Computed values

A neutral Al-on-Ru antisite (next to 8 Al, 1 Co and 5 Ru) in Ru2CoCu2Al5 (P4mm) (40-atom cell) was studied in r2SCAN+rVV10, where its DOS within ~0.4 eV of E_F equals 0.235 states/eV per atom, its DOS spin polarization near E_F equals 10.31 %, its total magnetic moment per cell equals 1.97 Bohr magnetons and its largest atomic spin magnetic moment equals 0.852 Bohr magnetons.

The neutral Va_{V} defect in orthorhombic VMo2 (Cmcm, No. 63) (36-atom cell) was studied in DFT-PBEsol, where its DOS within ~0.4 eV of E_F equals 0.688 states/eV per atom.

monoclinic Hf2Ta4C5 (C2/m, No. 12) was studied in DFT-HSE06, where its DOS within ~0.4 eV of E_F equals 0.231 states/eV per atom.

The neutral Va_{Si} defect (site 2 of 3) in tetragonal Ca2CoPt3Si4 (P-4m2, No. 115) (30-atom cell) was studied in HISS (remark: doubtful: the cells may be in different spin or electronic states, so their differences needn't come from the stated change), where its DOS within ~0.4 eV of E_F equals 0.347 states/eV per atom, its DOS spin polarization near E_F equals 3.68 %, its total magnetic moment per cell equals 5.25 Bohr magnetons and its largest atomic spin magnetic moment equals 1.842 Bohr magnetons.

W substituting for Co in C15 TaCo2 (Fd-3m) (1 in 16) was studied in DFT-r2SCAN, where its DOS within ~0.4 eV of E_F equals 1.039 states/eV per atom, its DOS spin polarization near E_F equals -0.93 %, its total magnetic moment per cell equals 23.5 Bohr magnetons and its largest atomic spin magnetic moment equals 1.548 Bohr magnetons.

Within MS-PBEl, Ta3Nb2Au (Cmmm) is found to have a DOS within ~0.4 eV of E_F of 0.853 states/eV per atom.

Sb substituting for Au in A15 Ta3Au (Pm-3n) (1 in 16) was studied in rev-vdW-DF2, where its DOS within ~0.4 eV of E_F equals 1.076 states/eV per atom.

Ru2Cu3Pt5Al4 (Amm2) was studied in rev-vdW-DF2, where its DOS within ~0.4 eV of E_F equals 0.670 states/eV per atom.